Computed values

With DFT-PBEsol, we obtain for cubic dirubidium sulfide (at 2 GPa) an effective mass of electrons of 0.33 m_e.
Calculations on MgZnO2 in P4/mmm with DFT-PBEsol yield an effective mass of electrons of 0.24 m_e.
With DFT-PBEsol, we obtain for B₂NP in #122 (+1.5% biaxial strain in the (110) plane) an effective mass of electrons of 0.34 m_e.
Calculations on BaCu₂Se₂ in #139 (-1% biaxial strain in the (001) plane) with DFT (r2SCAN) yield an effective mass of electrons of 0.25 m_e.